Computed values

Q: What does r2SCAN give for Ba2GaSe3 (space group Cmce)?
A: The average volume per atom is 33.6 Å^3/atom.

Task: estimate the r²SCAN+U result for Ti2WO6 (space group Pnnm).
Answer: energetic preference for ferromagnetism over the lowest-lying alternative ordering -140.3 meV per magnetic atom

Q: What does r2SCAN give for ZnSc2S4 (space group Imma)?
A: The ρ is 3.39 g/cc, the E_hull (compound itself excluded from the hull) is 143 meV per atom and the cohesive energy of the solid is 4.76 eV atom⁻¹.

Task: estimate the r2SCAN result for LaCmAu2 (space group Pnma).
Answer: formation enthalpy -0.85 eV atom⁻¹